Simulation summary

formula	system	method	remark	quadrupole coupling C_Q of ⁶⁷Zn [MHz]
amorphous In-Zn oxide (In:Zn = 1:3)	Zn atom (bonded to 4 O at 1.97 to 2.14 Å), defect-free, quenched sample 6	HSE06 on r2SCAN geometries	such values missed their lab check; a learned potential made the glass	18.7